Computed values

LaSbO4 (space group P21/c), Te on Sb's site | the study of a defect in HSE06 (with r2SCAN+rVV10's lattice and size correction) | dopant donor ionisation energy from the conduction-band edge calculated with HSE06 1.45 eV | acceptor transition level of the defect above the valence band maximum (HSE06) 2.74 eV | min(ET − EV, EC − ET) for the deepest defect level in HSE06 1.45 eV